r2SCAN run on triclinic ordered CoSb1.5As0.5 [#2] finished: bulk elastic modulus = 114 GPa
r2SCAN+rVV10 run on Na2Ba4O5 [P-3m1] finished: bulk elastic modulus = 73 GPa
r2SCAN run on orthorhombic Rb2CdO2 [#60] finished: bulk elastic modulus = 43 GPa
r2SCAN run on Mn5Ge3 [P63/mcm] finished: bulk elastic modulus = 104 GPa
r2SCAN run on tetragonal Cu9Mg2InSn4Te16 [#81] finished: bulk elastic modulus = 49 GPa
r2SCAN+rVV10 run on rhombohedral KIn(SH)3 [#148] finished: bulk elastic modulus = 12 GPa
r2SCAN run on MoRu3 [P-6m2] finished: bulk elastic modulus = 315 GPa
r2SCAN run on tetragonal ScCoGe [#129] finished: bulk elastic modulus = 99 GPa
r2SCAN run on orthorhombic Y2Hf4Ga3N3 [#63] finished: bulk elastic modulus = 138 GPa
r2SCAN run on orthorhombic Zn15PdTe15 [#31] finished: bulk elastic modulus = 50 GPa
r2SCAN run on Na10YSb9Te20 [C2/c] finished: bulk elastic modulus = 33 GPa
PBEsol run on trigonal LaHf2N3 [#164] finished: bulk elastic modulus = 215 GPa
r2SCAN+U run on triclinic Ni8CrNb15O48 [#1] finished: bulk elastic modulus = 166 GPa
r2SCAN run on InTiTaO6 [P312] finished: bulk elastic modulus = 185 GPa
r2SCAN+rVV10 run on cubic NaSbTe2 [#227] finished: bulk elastic modulus = 35 GPa
r2SCAN run on rhombohedral LiCaGaAsS [#166] finished: bulk elastic modulus = 57 GPa